Simulation summary

According to GGA-PBEsol, F3HNa4 (space group Pm-3m) has a formation energy of -2.09 eV per atom.
At the GGA-PBEsol level, K2PdCl4 (space group P4/mmm) shows a formation energy of -1.42 eV per atom. In experiments on it, the formation enthalpy is -1095 kJ/mol (298 K).
At the GGA-PBE level, Si4TaW (space group P4/mmm) shows a formation energy of -0.37 eV per atom.
According to GGA-PBEsol, O4SiTi (space group I-4m2) has a formation energy of -2.92 eV per atom.